With r²SCAN with spin-orbit coupling, we obtain for In3NbTe4 [I-43m] a r2SCAN k-linear spin-splitting coefficient at the VBM of 0.54 eV Å and a valley splitting at the valence band maximum (r2SCAN) of 0.000 meV.
With a learned potential, quasi-harmonic to first order, on a structure that the potential relaxed and DFT didn't, we obtain for B2Hg2MgRh5 [P4/mbm] an orientationally averaged coefficient of linear thermal expansion α at 300 K from a machine-learned interatomic potential of 11.9 ppm/°C, a MLIP-predicted mean CLTE, 300 K to 1000 K of 12.6 ppm/°C, a thermodynamic Grüneisen parameter at 300 K computed with a machine-learned interatomic potential of 2.18, an αV KT (300 K, ML potential) of 6.02 MPa/K, a linear thermal expansion coefficient along the a axis at 300 K from a machine-learning potential of 12.6 ppm/°C and a coefficient of thermal expansion in the b direction at 300 K calculated with a machine learning interatomic potential of 12.6 ppm/°C.
Calculations on Bi(TeO3)F [P21/c] with r²SCAN+D4 yield a formation energy from the elements of -1.5 eV atom⁻¹.
With r²SCAN+rVV10, we obtain for Ni2O6Pd [P-31m] a formation energy from the elements of -0.8 eV atom⁻¹.
Calculations on HNa2Sb [Cmcm] with r2SCAN yield a density of 2.69 g/cm³ and a decomposition energy (negative if stable) of 43 meV per atom.
Calculations on NdTaO4 (neodymium tantalate) [P21/c] with r2SCAN yield a shear modulus of elasticity of 50 GPa and an E of 136 GPa.
With PBEsol, we obtain for CaMgAg2 [Fm-3m] a density of 5.53 g/cm³ and a D(EF) of 0.48 per eV per atom.
Calculations on MgNb2O4 [Pm] with HSE06 yield a computed bandgap energy of 2.1 eV.